First-principles data

crystal & symmetry & case & method & result \\
\hline
LuScZnIn & I4/mmm & under biaxial strain of +3% in the (110) plane & DFT-HSE06 & atomic volume 22.4 A^3/atom \\
B$_5$N$_3$AsP & Amm2 & - & DFT-r2SCAN & density of electronic states g(E) within roughly 0.4 eV on either side of the Fermi level 0.127 states/eV per atom; highest Γ-point phonon frequency of the simulation cell 1459 cm^-1 \\